Calculated properties

transition-state theory on rev-vdW-DF2//r2SCAN+rVV10 (no better than guessing on published processes) run on clean Mo(110) vs. SiOCH modelled as methylated a-SiO2 with 2.8 Si-CH3/nm² and 1.4 OH/nm², initial uptake of MoCl5 after the inhibitor 3-hexyne (100 Pa; a layer with a one-molecule gap in each cell wherever it stays), P_prec = 10 Pa (remark: this method missed its lab check on sticking probabilities; first steps on ideal surfaces, not a film's selectivity; one patch of a glass that a learned potential made; the slab may have a lower form; this approach missed its lab check on selectivity; uptake on Mo(110) may be too high) finished: log10 of the uptake rate ratio of Mo(110) to SiOCH at 250 °C = 4.2, log10 of the uptake rate ratio of Mo(110) to SiOCH at 400 °C = 4.3, log10 of the uptake rate ratio of Mo(110) to SiOCH at 550 °C = 4.4